First-principles data

MoNiP2 in P63/mmc, r2SCAN structure by PBEsol + Boltzmann transport with a constant mean free path (remark: not checked against measurements) -> Δρ$_{⊥}$/ρ$_{0}$ (orbital, averaged over three axes, Bλ = 100 T·nm) 1.1 %, Δρ$_{⊥}$/ρ$_{0}$ (orbital, averaged over three axes, Bλ = 1000 T·nm) 53 %, longitudinal Lorentz-force magnetoresistance Δρ/ρ$_{0}$ (three-axis mean, B × mean free path = 100 T nm) 0.54 %, longitudinal Lorentz-force magnetoresistance Δρ/ρ$_{0}$ (three-axis mean, B × mean free path = 1000 T nm) 12 %
gaseous Ru(CO)2(N2), name: dicarbonyl(dinitrogen)ruthenium by ωB97X-D3(BJ) -> shortest Ru–C bond length (central atom to ligand) 1.796 Å, center-to-ligand d$_{max}$(Ru–C) 1.865 Å, Ru–N distance (center to ligand) 2.065 Å, ∠C–Ru–C 86 °, minimum C-Ru-N angle 93 °, largest carbon–ruthenium–nitrogen bond angle 179 °
beta-Ga2O3 in C2/m, Sn on Ga's site next to interstitial O, charge -1, on the O site with 3 Ga at 1.84 to 1.94 Å and the Ga site with 6 O at 1.94 to 2.07 Å by r²SCAN (remark: such values missed their lab check) -> initial-state O 1s core-level binding energy shift relative to the pristine crystal for an atom 1.2 Å from the defect center -0.88 eV, initial-state O 1s core-level binding energy shift relative to the pristine crystal for an atom 1.3 Å from the defect center -1.45 eV, initial-state O 1s core-level binding energy shift relative to the pristine crystal for an atom 2.6 Å from the defect center -0.10 eV, initial-state O 1s core-level binding energy shift relative to the pristine crystal, averaged over 2 atoms at 2.7 Å from the defect center (lower value of 2 inequivalent site types at that distance) -0.38 eV, O 1s BE shift vs. defect-free bulk in the initial-state approximation (single atom 2.7 Å from the defect centre, higher-valued of 2 environments at this distance) -0.20 eV, initial-state O 1s core-level binding energy shift relative to the pristine crystal for an atom 3.0 Å from the defect center -0.19 eV
uncovered TiN(100) vs. amorphous Si$_{3}$N$_{4}$ functionalized with NH$_{2}$ at 4.3/nm² and NH at 4.3/nm², initial uptake of RuO4 after the inhibitor CF3COOH (100 Pa; a full layer wherever it stays), under 10 Pa of precursor by transition-state theory on rev-vdW-DF2//r2SCAN+rVV10 (no better than guessing on published processes) (remark: this method missed its lab check on sticking probabilities; first steps on ideal surfaces, not a film's selectivity; one patch of a glass that a learned potential made; the limits are for a further step that takes 1 s or no time; the slab has a lower form; this approach missed its lab check on selectivity; uptake on Si3N4 is rough; uptake on TiN(100) is rough) -> lower limit of log10(uptake rate on TiN(100) / uptake rate on Si$_{3}$N$_{4}$) at 350 °C 4.5, upper bound on log10(r_TiN(100)/r_Si$_{3}$N$_{4}$) at 350 °C 6.3
dissociation AlH$_{2}$(acac)* → AlH$_{2}$* + acac* on the Al/Rh-terminated RhAl(110) surface, acac: acetylacetonate by rev-vdW-DF2 (remark: the barrier may be too low, as DFT didn't follow the whole path) -> TS Al···O distance (bond cleavage) 2.98 Å, imaginary frequency of the transition state (magnitude, rigid slab) 107 1/cm, Bader charge on the adsorbate in the transition state (net) -0.75 e, ZPVE correction to the forward barrier height -0.10 eV
reaction NiCp2(g) + Si2H6(g) → NiSi2(s) + 2 CpH(g) + 2 H2(g) by ωB97M(2) with measured sublimation enthalpies and rev-vdW-DF2's formation energy of the solid (remark: the same calculation in ωB97M-V missed its lab check) -> ΔH_298K for the reaction -1.44 eV
an O vacancy near the interface of amorphous HfO2 on amorphous InGaZnO4, 5.2 Å into the amorphous InGaZnO4 from interface 2, at a site bonded to 1 Ga + 2 In by HSE06 (remark: one site in one model; a metastable level; the glass itself may hold the carrier; includes a wider rearrangement of the stack; not converged with the cell's size; this method missed its lab check) -> (+1/0) charge transition level above the a-InGaZnO$_{4}$ VBM 1.89 eV, (+1/0) charge transition level below the CBM of amorphous InGaZnO$_{4}$ 0.74 eV, (+1/0) charge transition level above the a-HfO$_{2}$ VBM 1.33 eV, (+1/0) charge transition level below the CBM of amorphous HfO$_{2}$ 4.22 eV
H-terminated Si(110) (one H per top Si atom) with 4.8 H per nm² replaced by Br, removal of one surface atom as SiBr2(g), 1.25 nm² supercell by HSE06//r2SCAN+rVV10 (remark: not checked against measurements; an upper bound) -> ΔE$_{rem}$ (minimum over sites found, any ligands supplied by the surface) 4.76 eV
transition state of the gas-phase protolysis Ni(CH2CHCH2)Cp + HI → NiCpI + CH3CHCH2, triplet pathway by ωB97X-D3(BJ) -> r(H–C) for the bond being formed 2.92 Å, H–C Mayer bond order (forming bond) 0.00
polar orthorhombic (Pca21) HfO2 with Be on 9.38% of the cation sites and compensating vacancies on 4.69% of the O sites, stress-free, one quasi-random Hf29Be3O61 cell, single domain, axis 1 the long one and 3 along the polarization as counted from fluorite by HSE06 (remark: not checked against measurements; the polar phase is strongly distorted; a more distorted form of the stress-free polar phase is lower) -> piezoelectric coefficient e$_{33}$ -0.78 C/m², piezoelectric coefficient e$_{31}$ -1.13 C/m², piezoelectric coefficient e$_{32}$ -0.95 C/m², piezoelectric coefficient e$_{15}$ -0.10 C/m², piezoelectric coefficient e$_{24}$ 0.44 C/m²
a 4-atom Co cluster on bare TiN(111), ending in Ti, lowest form found, unreacted with the surface by r2SCAN+rVV10 (remark: this method missed its lab check; the slab's magnetism may be an artefact) -> cluster binding energy per atom vs. separated adatoms on the surface (positive = bound) 0.32 eV, dissociation energy for loss of one atom as an isolated adatom 0.47 eV, binding energy per atom relative to free atoms (positive = bound) 4.50 eV, E_2 + E_2 − E$_{N}$ (adsorbed clusters, N the total number of atoms) 0.83 eV
single Ir atom adsorbed at a close-packed step of Cu(100) by r2SCAN+rVV10 (remark: this method missed its lab check on barriers; the adatom is metastable, as it's lower once it enters or rearranges the surface) -> hopping activation energy on the upper side of the step, on the terrace 1.146 eV, edge-diffusion activation barrier at the lower step edge (hop mechanism) 0.605 eV, E$_{hop}$ for descent over the step (from the upper edge) 1.784 eV, additional step-edge barrier for hopping down, taken as descent saddle energy minus terrace saddle energy 0.636 eV, step-edge exchange barrier for downward transport, referenced to the adatom at the upper edge 0.464 eV, Schwoebel barrier for exchange at the step edge (descent saddle less terrace saddle) -0.685 eV